## ordered CaOBr0.25Cl0.75 (space group Cm, #8)
r2SCAN+D3(BJ) results
average distance from Cl to its 3 nearest neighbors: 2.721 Å
average distance from Br to its 3 nearest neighbors: 2.859 Å